{"formula": "Fe-Pt-Ni compound Fe2Pt3Ni2", "sg": "I4mm", "xc": "EAM (force field)", "remark": "doubtful: it relaxed to a cell whose proportions differ from the given one's by over 8%", "lowest optical phonon at the zone centre (negative if imaginary) [cm⁻¹]": 64.85}
{"formula": "Al2IBr", "sg": "C2/m", "xc": "PET-OMAD-S+D3(BJ) (machine-learned potential)", "lowest optical phonon at the zone centre (negative if imaginary) [cm⁻¹]": 23.05}
{"formula": "NbZr2SiC4", "sg": "P3m1", "xc": "MACE-MPA-0 (machine-learned potential)", "lowest optical phonon at the zone centre (negative if imaginary) [cm⁻¹]": 62.33}
{"formula": "V2SiGe", "sg": "Pmc21", "xc": "PET-OMat-S (machine-learned potential)", "lowest optical phonon at the zone centre (negative if imaginary) [cm⁻¹]": 137.8}
{"formula": "ScIrCoB2 (scandium iridium cobalt boride)", "sg": "I-4m2", "xc": "HSE06 hybrid DFT", "lowest optical phonon at the zone centre (negative if imaginary) [cm⁻¹]": 193.4}
{"formula": "Sc2CoAs (scandium cobalt arsenide)", "sg": "Amm2", "xc": "MACE-MPA-0 (machine-learned potential)", "lowest optical phonon at the zone centre (negative if imaginary) [cm⁻¹]": 109.2}
{"formula": "C12H12S4", "sg": "P21/c", "case": "at 3 gigapascals", "xc": "r2SCAN+D3(BJ)", "lowest optical phonon at the zone centre (negative if imaginary) [cm⁻¹]": 30.32}
{"formula": "ZrScP4 (zirconium scandium phosphide)", "sg": "P6/mmm", "xc": "PET-OMAD-S (machine-learned potential)", "lowest optical phonon at the zone centre (negative if imaginary) [cm⁻¹]": 25.27}
{"formula": "rocksaline MgMoN2", "xc": "GGA-PBEsol", "lowest optical phonon at the zone centre (negative if imaginary) [cm⁻¹]": 122.4, "mean electronic relative permittivity": 11.44, "long-wavelength refractive index (mean over directions)": 3.382}
{"formula": "Sc3In2N5 (scandium indium nitride)", "sg": "Immm", "xc": "r2SCAN meta-GGA", "lowest optical phonon at the zone centre (negative if imaginary) [cm⁻¹]": 112.1, "mean electronic relative permittivity": 8.610, "long-wavelength refractive index (mean over directions)": 2.934}
{"formula": "Ba2CdO3 (barium cadmium oxide)", "sg": "I4/mmm", "xc": "GGA-PBEsol", "lowest optical phonon at the zone centre (negative if imaginary) [cm⁻¹]": -142.7, "mean electronic relative permittivity": 4.955, "long-wavelength refractive index (mean over directions)": 2.226, "birefringence (extraordinary less ordinary index)": 0.106}
{"formula": "MgLi2SiS4", "sg": "I-42m", "xc": "GGA-PBEsol", "lowest optical phonon at the zone centre (negative if imaginary) [cm⁻¹]": 110.7}
{"formula": "C2Cl16Si6", "sg": "P-1", "xc": "HSE06+D3(BJ)", "lowest optical phonon at the zone centre (negative if imaginary) [cm⁻¹]": 27.71}
{"formula": "Zr2TaVGe2 (zirconium tantalum vanadium germanide)", "sg": "Immm", "xc": "MACE-MPA-0 (machine-learned potential)", "lowest optical phonon at the zone centre (negative if imaginary) [cm⁻¹]": 103.6}
{"formula": "Pb2Sn2SSe3", "sg": "P4mm", "xc": "BEEF-vdW", "lowest optical phonon at the zone centre (negative if imaginary) [cm⁻¹]": -39.97}
{"formula": "C10H24Cu2N4O8", "sg": "P-1", "xc": "rVV10", "remark": "not the ground state", "lowest optical phonon at the zone centre (negative if imaginary) [cm⁻¹]": 57.24}
{"formula": "Ta-Ru-Fe-Tl compound TaRuFeTl", "sg": "F-43m", "xc": "optB88-vdW", "lowest optical phonon at the zone centre (negative if imaginary) [cm⁻¹]": 122.2}
{"formula": "Lu4CGa2", "sg": "I4/mmm", "xc": "GGA-PBEsol", "lowest optical phonon at the zone centre (negative if imaginary) [cm⁻¹]": 72.59}
{"formula": "In-Sn-Bi compound InSnBi", "sg": "Cm", "xc": "PET-OMat-S (machine-learned potential)", "lowest optical phonon at the zone centre (negative if imaginary) [cm⁻¹]": 53.35}
{"formula": "Mg2SnCdTe4 (magnesium tin cadmium telluride)", "sg": "C2/m", "xc": "r2SCAN meta-GGA", "lowest optical phonon at the zone centre (negative if imaginary) [cm⁻¹]": 50.23}
{"formula": "BaP2HfO6", "sg": "R-3", "xc": "GGA-PBEsol", "lowest optical phonon at the zone centre (negative if imaginary) [cm⁻¹]": 83.04, "mean electronic relative permittivity": 4.229, "long-wavelength refractive index (mean over directions)": 2.056, "birefringence (extraordinary less ordinary index)": -0.111}
{"formula": "C20H10N2", "sg": "P-1", "case": "at 2 GPa", "xc": "PET-OMat-S+D3(BJ) (machine-learned potential)", "lowest optical phonon at the zone centre (negative if imaginary) [cm⁻¹]": 65.22}
{"formula": "Cs2MgSnS4 (cesium magnesium tin sulfide)", "sg": "I-42m", "xc": "GGA-PBEsol", "lowest optical phonon at the zone centre (negative if imaginary) [cm⁻¹]": 44.75, "mean electronic relative permittivity": 4.500, "long-wavelength refractive index (mean over directions)": 2.121, "birefringence (extraordinary less ordinary index)": 0.140}
{"formula": "Ni3Sb2 (nickel antimonide)", "sg": "Ibam", "xc": "GGA-PBEsol", "lowest optical phonon at the zone centre (negative if imaginary) [cm⁻¹]": 60.73}